Calculated properties

Crystal & Symmetry & Case & Method & Remark & Result \\
\hline
orthorhombic W-Ru-Al compound W$_4$Ru$_3$Al & Pmmm & - & DFT (LDA) & - & density of states N(E) averaged over approximately E$_F$ ± 0.2 eV 1.105 states/eV per atom \\
tetragonal platinum germanide Pt$_3$Ge & I4/mcm & - & vdW-DF-cx & doubtful: the average over energy may be far from the value at the Fermi level itself, and can even change the other way & density of states N(E) averaged over approximately E$_F$ ± 0.2 eV 0.265 states/eV per atom \\
tetragonal yttrium cobalt arsenide Y$_2$Co$_5$As$_2$ & P4/mmm & at the lattice parameters of Y$_2$Co$_5$P$_2$ & PBEsol+SOC & - & density of states N(E) averaged over approximately E$_F$ ± 0.2 eV 0.722 states/eV per atom; largest local magnetic moment (spin contribution) 0.438 Bohr magnetons; largest absolute orbital contribution to an atom's magnetic moment 0.032 Bohr magnetons \\
Ti3Al7 & C2/m & -3.6% biaxial strain in the (001) plane, other dimensions held & DFT-r2SCAN & - & density of states N(E) averaged over approximately E$_F$ ± 0.2 eV 0.427 states/eV per atom; strain energy 41.16 meV atom⁻¹; half-trace of the in-plane stress tensor (compression negative) -12.39 GPa \\
hexagonal C$_2$PSeZr$_4$ & P-6m2 & - & r2SCAN+SOC & - & density of states N(E) averaged over approximately E$_F$ ± 0.2 eV 0.358 states/eV per atom \\
monoclinic Ag-Cu compound Ag$_7$Cu$_3$ & C2/m & pressurized to 4 GPa & DFT-r2SCAN & - & density of states N(E) averaged over approximately E$_F$ ± 0.2 eV 0.252 states/eV per atom \\
monoclinic niobium vanadium boride Nb$_2$V$_2$B$_3$ & C2/m & - & DFT-PBEsol & - & density of states N(E) averaged over approximately E$_F$ ± 0.2 eV 0.468 states/eV per atom; Voigt–Reuss–Hill shear modulus 121.5 GPa; aggregate Young's modulus Y (VRH) 301.9 GPa; VRH Poisson's ratio 0.243; polycrystalline longitudinal sound velocity 7.528 km s⁻¹; polycrystalline transverse sound velocity 4.387 km s⁻¹ \\
Rh5Pt & Cmmm & - & AM05 & - & density of states N(E) averaged over approximately E$_F$ ± 0.2 eV 1.456 states/eV per atom \\